DFT results

Within r2SCAN, HfZnCu2Se4 (space group I-4) is found to have a heat of formation of -0.7 eV/atom. SiGe (space group P6_3mc) was studied in DD-PBE0, where its calculated E_g equals 0.9 eV. When Si0.5Ge0.5 (alloy, amorphous) is measured, the optical gap is 1.43 eV (film, hydrogenated a-Si,Ge:H, about 50 at.% Ge, magnetron sputtered, Tauc plot). Within optB88-vdW, MoMgCl6 (space group R-3) is found to have a V/N of 23 Å^3/atom. Hf3CdN4 (space group Pm-3m) was studied in PBEsol, where its volumetric mass density equals 12.41 g/cm3, its mean nearest-neighbour (NN) spacing equals 2.275 Å, its lattice parameter a equals 4.549 Å and its ⟨d⟩ from the Cd site to its 6 NNs equals 2.275 Å. Within HLE17, MgCaSi2N4 (space group I-4) (remark: doubtful) is found to have a direction-averaged hole mass m_h (harmonic mean) of 2.536 m_e. Within rVV10, HfTi2Te6 (space group P-31m) is found to have a minimum optical phonon frequency ω_min at the Γ point (imaginary modes negative) of 64.70 cm-1. NiCuLaGe2 (space group I-4m2) was studied in HSE06, where its D(E) averaged from about 0.2 eV below to about 0.2 eV above E_F equals 0.337 states/eV per atom. ZrSe2Br2 (space group C2/m) was studied in MACE-MPA-0+D3(BJ) (machine-learned potential), where its minimum optical phonon frequency ω_min at the Γ point (imaginary modes negative) equals 56.50 cm-1.